Simulation summary

compound; space group; system; theory; remark; result
monoclinic HfO2; P21/c; substitutional calcium impurity at the hafnium site next to an oxygen vacancy, on the O site with 3 Hf neighbours at a mean 2.08 Å, net spin 0 μB at charge +2 and 1 μB at charge +1, in a metastable form at charge +2; DD-r²SCAN + one-dimensional multiphonon theory with HSE06 coupling; "may be a broken-symmetry spin state; one charge is never the lowest (negative U); the host also self-traps holes; from an extrapolated curve; such values missed their lab check badly, and real capture can be far faster"; direct multiphonon capture cross-section at 300 K (hole capture at charge +1) 3.2e-17 cm²
reaction Pt(CH3)2(CO)2(g) + 5/2 O2(g) → Pt(s) + 2 CO2(g) + 2 CO(g) + 2 H2(g) + H2O(g); -; -; CCSD(T) with measured sublimation enthalpies; -; reaction enthalpy at 298 K -10.47 eV